Simulation summary

r2SCAN predicts that Ge1 Sn1 [R-3m, no. 166] has a lattice constant a of 4.336 Å, a lattice constant c of 21.48 Å, a density of 5.451 g/cm³, a mean distance to the nearest neighbour of 2.627 Å, a shortest distance from Sn to its first shell of neighbours of 2.650 Å and a longest distance from Sn to its first shell of neighbours of 2.753 Å.